Computed values

Compound  Symmetry  System  Method  Remark  Result
Cd4SSe2Te  Pmm2  under uniaxial strain of +1% in the [010] direction  PET-OMAD-S (machine-learned potential)  -  strain energy per atom 0.423 meV/atom; applied uniaxial stress (σ > 0 for tension) 0.469 GPa
SiGe  R-3m  (11-20) plane strained biaxially by -1%  GGA-PBEsol  -  strain energy per atom 2.585 meV/atom; average of the two in-plane principal stresses (tension taken as positive) -1.883 GPa
InGaSe2  P-3m1  (0001) plane strained biaxially by +1.2%  DFT-LDA  -  strain energy per atom 2.042 meV/atom; average of the two in-plane principal stresses (tension taken as positive) 1.157 GPa
MoSeTe  R3m  shear strain of +6.75% between the [1-100] and [11-20] directions  rVV10  -  strain energy per atom 16.59 meV/atom; shear stress component 3.271 GPa
Al3InP4  Amm2  +2.25% axial strain along [100] at fixed cross-section  GGA-PBE  -  strain energy per atom 4.687 meV/atom; applied uniaxial stress (σ > 0 for tension) 3.002 GPa
CoPtNi2Si4  Pm  (001) plane strained biaxially by +1%  GFN1-xTB (tight binding)  doubtful: it relaxed to a cell whose proportions differ from the given one's by over 8%  strain energy per atom 1.543 meV/atom; average of the two in-plane principal stresses (tension taken as positive) 1.638 GPa
TiCrC2  R-3m  -3.6% uniaxial strain along [0001]  PET-OMat-S (machine-learned potential)  -  strain energy per atom 14.04 meV/atom; applied uniaxial stress (σ > 0 for tension) -12.93 GPa
Ga6P5As  P3m1  (0001) plane strained biaxially by +2%  PBE+D3  -  strain energy per atom 9.345 meV/atom; average of the two in-plane principal stresses (tension taken as positive) 3.450 GPa
SnMoS4  -  sheet, isotropic in-plane strain of +2%  CHGNet 0.3.0 (machine-learned potential)  -  strain energy per atom 6.157 meV/atom; mean normal membrane stress (tension positive) 1.477 N/m
MgInAlO4  Imma  -2% uniaxial strain along [001]  SevenNet-0+D3(BJ) (machine-learned potential)  -  strain energy per atom 1.852 meV/atom; applied uniaxial stress (σ > 0 for tension) -2.544 GPa
ScAlO3  Cm  +2% biaxial strain in the (100) plane  SevenNet-l3i5+D3(BJ) (machine-learned potential)  -  strain energy per atom 3.753 meV/atom; average of the two in-plane principal stresses (tension taken as positive) 2.855 GPa
Ti2V2CN  C2/m  (001) plane strained biaxially by -0.5%  GFN1-xTB (tight binding)  -  strain energy per atom 0.303 meV/atom; average of the two in-plane principal stresses (tension taken as positive) -1.449 GPa
ZrTiSi2  P2_1/m  biaxially strained by -4.5% in the (100) plane, cell otherwise fixed  PET-OMat-S (machine-learned potential)  -  strain energy per atom 78.39 meV/atom; average of the two in-plane principal stresses (tension taken as positive) -18.81 GPa
Nb2WCrN4  Amm2  (001) plane strained biaxially by +2%  PET-OMat-S (machine-learned potential)  -  strain energy per atom 16.15 meV/atom; average of the two in-plane principal stresses (tension taken as positive) 12.22 GPa
SrCd2As2  P-3m1  under uniaxial strain of +3% in the [1-100] direction  optB88-vdW  -  strain energy per atom 5.582 meV/atom; applied uniaxial stress (σ > 0 for tension) 2.232 GPa
MgZnO2  Pm  (001) plane strained biaxially by -2.25%  MACE-MPA-0+D3(BJ) (machine-learned potential)  -  strain energy per atom 6.494 meV/atom; average of the two in-plane principal stresses (tension taken as positive) -3.789 GPa